According to G0W0 from r2SCAN, In-Ga-Zn-O in the amorphous phase, cation composition In:Ga:Zn = 3:1:1 (remark: a learned potential made the glass; larger cells give narrower gaps) has a theoretical band gap including tail states of 2.55 eV.
According to HISS, amorphous In-Al-Zn oxide (In:Al:Zn = 1:1:1) (remark: a learned potential made the glass; not checked against measurements; larger cells give narrower gaps) has a theoretical band gap including tail states of 3.72 eV.